Simulation summary

At the HSE06 level, orthorhombic CuGeSi<sub>3</sub>As<sub>3</sub> (Pmn2<sub>1</sub>) shows a theoretical band gap of 0.6 eV.
According to HSE06, tetragonal KNaO (P4/nmm) has a theoretical band gap of 3.8 eV.
According to DD-r2SCANH with spin-orbit coupling, monoclinic CdP<sub>2</sub>H (P2<sub>1</sub>/c) has a theoretical band gap of 1.8 eV.
According to TASK, chalcopyrite-type CuPN<sub>2</sub> has a theoretical band gap of 2.4 eV.
According to r2SCANh, In2GaN3 (Cmc21) has a theoretical band gap of 1.3 eV.
At the r2SCAN level, monoclinic BeIn<sub>2</sub>SiO<sub>6</sub> (C2) shows a theoretical band gap of 2.8 eV.
At the evGW0 level, AgMg2AlTe4 (I-42m) shows a theoretical band gap of 3.3 eV.
According to r2SCAN, WMoC (P21/c) has a theoretical band gap of 0.0 eV.
According to r2SCAN, TaNi12Ge3 (P4/mmm) has a theoretical band gap of 0.0 eV.
According to HSE06, triclinic Ag<sub>2</sub>CuAsO<sub>4</sub> (P1) has a theoretical band gap of 1.1 eV.
According to HSE06, rhombohedral As<sub>2</sub>Te<sub>2</sub>S (R-3m) has a theoretical band gap of 1.0 eV.
According to HSE06, Ge5As4 (P21/m) has a theoretical band gap of 1.9 eV.
According to HSEsol, monoclinic Tl<sub>4</sub>TiSiO<sub>10</sub> (P2<sub>1</sub>/m) has a theoretical band gap of 1.7 eV.
According to HSE06, Sr2InN (Cmcm) has a theoretical band gap of 0.0 eV.
According to HSE06, tetragonal vanadium dioxide chloride (P4/n) has a theoretical band gap of 2.8 eV.
At the HSE06 level, monoclinic CsHf<sub>4</sub>N<sub>5</sub> (P2<sub>1</sub>/m) shows a theoretical band gap of 0.0 eV.
At the SCAN level, pyrochlore mercury pyroantimonate shows a theoretical band gap of 0.4 eV.
At the an optimally tuned hybrid with spin-orbit coupling level, tetragonal ZnIn<sub>2</sub>SiAs<sub>4</sub> (I-4) shows a theoretical band gap of 1.0 eV.
When As4O6 (Fd-3m) is measured, the band gap is 4.0 eV (senarmontite type). According to DD-RSH-CAM with spin-orbit coupling, arsenolite (arsenic trioxide) (Fd-3m) has a theoretical band gap of 7.0 eV.
According to r2SCAN+rVV10, monoclinic OsPt<sub>2</sub>Sb<sub>2</sub>As<sub>2</sub>Te<sub>2</sub> (P2<sub>1</sub>) has a theoretical band gap of 0.0 eV.
According to HSEsol, monoclinic Cs<sub>2</sub>SiSe<sub>4</sub> (C2/m) has a theoretical band gap of 2.9 eV.
At the r2SCAN+rVV10 level, tetragonal Cu<sub>4</sub>Te<sub>2</sub>SeS (I-42m) shows a theoretical band gap of 0.0 eV.
According to HSE06, YAgTe2 (P-421m) has a theoretical band gap of 1.4 eV.
According to HSE06, Mg6Zn14MoTe3O32 (C2) has a theoretical band gap of 3.3 eV.